Task: estimate the HISS result for a (11$\bar{2}$0) slab of trigonal Hf$_3$ZrBi$_2$As$_2$ (space group #156) (9.8 Å thick film).
Answer: calculated band gap 0.00 eV

Q: What does HSE06 give for tetragonal Zr$_4$TiZn$_5$ (space group #123)?
A: The calculated band gap is 0.00 eV.

Q: What does HSE06 give for a (110) slab of tetragonal In$_2$SnS (space group #122) (6.6 Å thick film)?
A: The calculated band gap is 0.70 eV.

Q: What does SCAN give for monoclinic InAl$_2$As$_3$ (space group #8)?
A: The calculated band gap is 1.48 eV.

Q: What does r²SCAN give for KTaO3 (space group Pm-3m)?
A: The calculated band gap is 2.58 eV.
Measurements on it find a band gap of 3.5 eV (n-type).

Q: What does LDA give for the (100) surface of Co2Pd2Ni3 (space group Imm2) (6.4 Å film)?
A: The calculated band gap is 0.00 eV.

Task: estimate the PBEsol+DMFT result for a (110) slab of tetragonal CoPt$_2$ (space group #141) (4.0 Å thick film).
Answer: calculated band gap 0.00 eV

Task: estimate the r2SCAN+D3(BJ) result for monoclinic AuAsO$_4$ (space group #15).
Answer: calculated band gap 2.31 eV

Task: estimate the HSE06 result for a (11$\bar{2}$0) slab of rhombohedral WCo (space group #166) (4.0 Å thick film).
Answer: calculated band gap 0.00 eV

Q: What does HISS give for a (11$\bar{2}$0) slab of trigonal In$_3$GaPAs$_3$ (space group #156) (8.4 Å thick film)?
A: The calculated band gap is 2.18 eV.

Task: estimate the HSE06 result for a 2D sheet of monoclinic TiSnPtS$_6$ (space group #8) (1 ML).
Answer: calculated band gap 1.78 eV

Q: What does SG4 give for tetragonal CaHgGe (space group #129)?
A: The calculated band gap is 0.00 eV.

Q: What does HSEsol give for corundum-type titanium(III) oxide (remark: doubtful)?
A: The calculated band gap is 0.95 eV.
Experiment gives it a band gap of 0.1 eV (corundum, approximate, low-temperature insulating phase).

Task: estimate the GW (G₀W₀@r2SCAN) result for monoclinic Sb$_2$Te$_2$Se$_3$ (space group #12) (remark: doubtful).
Answer: calculated band gap 0.58 eV

Task: estimate the GW (G₀W₀@r2SCAN) result for rhombohedral Sr$_2$CaAs$_2$O$_8$ (space group #166).
Answer: calculated band gap 7.04 eV

Q: What does vdW-DF2 give for a (110) surface slab of MgScZr$_2$ (thickness ≈ 9 Å)?
A: The calculated band gap is 0.00 eV.

Q: What does HSE06 give for monoclinic rhodium diarsenide (space group #14)?
A: The calculated band gap is 0.74 eV.
Measurements on it find an optical gap of 1.15 eV (powder, 298 K, diffuse reflectance).

Q: What does HSE06 give for monoclinic Ba$_2$SrMg$_2$As$_4$ (space group #12)?
A: The calculated band gap is 0.50 eV.

Q: What does HSE06 give for a (11$\bar{2}$0) slab of rhombohedral SrMgPd$_2$ (space group #166) (9.0 Å thick film)?
A: The calculated band gap is 0.00 eV.

Task: estimate the PBEsol result for monoclinic In$_4$As$_3$PS$_4$ (space group #8).
Answer: calculated band gap 0.00 eV

Task: estimate the HSE06 result for a (010) surface slab of silicon disulfide (~12 Å thick, outermost S replaced by Se).
Answer: calculated band gap 3.28 eV

Q: What does HISS give for a (11$\bar{2}$0) surface slab of Ba$_4$CaTe$_5$ (~10 Å slab cut parallel to {110} of the cubic parent structure, with Sr occupying the outermost Ba sites)?
A: The calculated band gap is 2.57 eV.

Q: What does HSE06 give for orthorhombic PbBrI (space group #62)?
A: The calculated band gap is 3.41 eV.

Task: estimate the r²SCAN result for rhombohedral In$_{12}$Se$_3$S (space group #166).
Answer: calculated band gap 0.00 eV

Q: What does PBEsol give for a (010) surface slab of Hf$_2$ZrIn$_3$ (~13 Å slab cut parallel to {110} of the tetragonal parent structure, with Cd occupying the outermost In sites)?
A: The calculated band gap is 0.00 eV.

Q: What does HSEsol+SOC give for the (010) surface of VAu (space group P21/m) (5.5 Å film)?
A: The calculated band gap is 0.00 eV.

Task: estimate the SCAN+rVV10 result for a (001) slab of orthorhombic Lu$_2$TiO$_5$ (space group #63) (10.3 Å thick film).
Answer: calculated band gap 3.39 eV

Task: estimate the HISS result for a (0001) surface slab of Rh$_2$Ni$_3$ (~10 Å slab cut parallel to {111} of the cubic parent structure, with Pt occupying the outermost Ni sites).
Answer: calculated band gap 0.00 eV

Task: estimate the HSE06+D3(BJ) result for a 2D sheet of monoclinic RhSbS$_3$ (space group #11) (2 layers thick).
Answer: calculated band gap 0.88 eV

Task: estimate the r2SCAN+rVV10 result for a (101) slab of D1a WNi$_4$ (11.9 Å thick film).
Answer: calculated band gap 0.00 eV

Task: estimate the r²SCAN result for the (110) surface of Zr4AuAg (space group P4/mmm) (4.6 Å film).
Answer: calculated band gap 0.00 eV

Q: What does HSEsol give for the (10-10) surface of Sc3PtGa5 (space group P-62m) (17.2 Å film)?
A: The calculated band gap is 0.00 eV.